* the reaction SiH2OC(CF3)(CHC(CF3)(O))* → hfac* + SiH2* on Rh(100), hfac: hexafluoroacetylacetonate: harmonic transition-state theory on RPBE//rev-vdW-DF2 (remark: the saddle is mainly another motion than the bond's breaking; a reactant or product has no intact minimum; further bonds break past the saddle) log10 of the forward rate constant in s⁻¹ (200 °C) 12.4, log10 of the forward rate constant in s⁻¹ (300 °C) 12.4, log10 of the forward rate constant in s⁻¹ (400 °C) 12.4